Calculated properties

Q: What does DFT (r2SCAN) give for monoclinic Ir1 Rh2 Se6 in C2/m, #12?
A: The permittivity at 633 nm (ε1) is 19 and the permittivity at 633 nm (ε2) is 19.

Q: What does DFT (r2SCAN) give for hexagonal La1 Zn5 in P6/mmm, #191?
A: The permittivity at 633 nm (ε1) is -0.93 and the permittivity at 633 nm (ε2) is 28.

Task: estimate the DFT (r2SCAN) result for Sc8AsP3Te4 in R-3m.
Answer: permittivity at 633 nm (ε1) 6.4 and permittivity at 633 nm (ε2) 9.7

Q: What does DFT (r2SCAN) give for Nb4Ir5Ga in Pmmm?
A: The permittivity at 633 nm (ε1) is 10 and the permittivity at 633 nm (ε2) is 27.

Task: estimate the DFT (r2SCAN) result for monoclinic C1 Nb1 Ti3 in C2/m, #12.
Answer: permittivity at 633 nm (ε1) 0.11 and permittivity at 633 nm (ε2) 22

Task: estimate the DFT (r2SCAN) result for Sr2Rh4GaGe3 in P-4m2.
Answer: permittivity at 633 nm (ε1) -5.6 and permittivity at 633 nm (ε2) 13

Q: What does DFT (r2SCAN) give for tetragonal Cu8 Sc1 in I4/mmm, #139?
A: The permittivity at 633 nm (ε1) is -9.3 and the permittivity at 633 nm (ε2) is 10.

Task: estimate the DFT (r2SCAN) result for hexagonal B2 Na1 Pt6 Sr1 in P6/mmm, #191.
Answer: permittivity at 633 nm (ε1) -6.3 and permittivity at 633 nm (ε2) 20

Q: What does DFT (r2SCAN) give for Hf2Ni3CuIn2 in P3m1?
A: The permittivity at 633 nm (ε1) is 9.0 and the permittivity at 633 nm (ε2) is 12.

Q: What does DFT (r2SCAN) give for tetragonal Au2 Y1 Zn9 in I41/amd, #141?
A: The permittivity at 633 nm (ε1) is -8.0 and the permittivity at 633 nm (ε2) is 30.

Task: estimate the DFT (r2SCAN) result for tetragonal Cu1 Ir1 Sc2 in P4/mmm, #123.
Answer: permittivity at 633 nm (ε1) -1.1 and permittivity at 633 nm (ε2) 12

Task: estimate the DFT (r2SCAN) result for tetragonal In1 Nb1 Pt6 in P4/mmm, #123.
Answer: permittivity at 633 nm (ε1) 14 and permittivity at 633 nm (ε2) 37

Task: estimate the DFT (r2SCAN) result for orthorhombic Al1 Ga2 La8 in Immm, #71.
Answer: permittivity at 633 nm (ε1) -11 and permittivity at 633 nm (ε2) 25

Q: What does DFT (r2SCAN) give for hexagonal Rh2 Sn3 Y3 in P-62m, #189?
A: The permittivity at 633 nm (ε1) is -2.4 and the permittivity at 633 nm (ε2) is 16.

Q: What does DFT (r2SCAN) give for rhombohedral La4 Mg1 in R-3m, #166?
A: The permittivity at 633 nm (ε1) is -17 and the permittivity at 633 nm (ε2) is 23.

Task: estimate the DFT (r2SCAN) result for ScMnSi in P4/nmm.
Answer: permittivity at 633 nm (ε1) 3.1 and permittivity at 633 nm (ε2) 17

Q: What does DFT (r2SCAN) give for tetragonal B2 Mn2 Sc1 in I4/mmm, #139?
A: The permittivity at 633 nm (ε1) is 14 and the permittivity at 633 nm (ε2) is 28.

Q: What does DFT (r2SCAN) give for WPd12Ga3 in P4/mmm?
A: The permittivity at 633 nm (ε1) is -6.0 and the permittivity at 633 nm (ε2) is 35.

Task: estimate the DFT (r2SCAN) result for MgHf3Pd4 in P4/mmm.
Answer: permittivity at 633 nm (ε1) -3.8 and permittivity at 633 nm (ε2) 6.7

Task: estimate the DFT (r2SCAN) result for SrCu2ZnAl in Imm2.
Answer: permittivity at 633 nm (ε1) -17 and permittivity at 633 nm (ε2) 14

Q: What does DFT (r2SCAN) give for monoclinic Au3 Ca1 Ge2 in C2/m, #12?
A: The permittivity at 633 nm (ε1) is -2.7 and the permittivity at 633 nm (ε2) is 26.

Q: What does r2SCAN+rVV10 give for orthorhombic Au2 Lu5 Te2 in Cmce, #64?
A: The permittivity at 633 nm (ε1) is 1.6 and the permittivity at 633 nm (ε2) is 15.

Task: estimate the DFT (r2SCAN) result for Ag3Zn3Al2 in C2/m.
Answer: permittivity at 633 nm (ε1) -14 and permittivity at 633 nm (ε2) 27

Task: estimate the DFT (r2SCAN) result for orthorhombic C1 Pt1 Ti3 in Imma, #74.
Answer: permittivity at 633 nm (ε1) 7.2 and permittivity at 633 nm (ε2) 17